First-principles data

crystal; system; theory; remark; nuclear quadrupole coupling constant C_Q of ⁷¹Ga [MHz]; quadrupole asymmetry parameter η
amorphous InGaZnO4 of low density (5.24 g/cm³); "Ga atom (bonded to 4 O; 3.96 Å from the defect) at interstitial H (charge -1; as H on metal; nearest metals In at 1.8 Å, In at 1.9 Å, Zn at 2.6 Å, Ga at 2.8 Å and In at 3.4 Å)"; DFT-r2SCAN; "such values missed their lab check; a learned potential made the glass; usually not the lowest form at this charge; includes a lasting rearrangement of the glass; the sign means little, as η is near 1"; -14.7; 0.96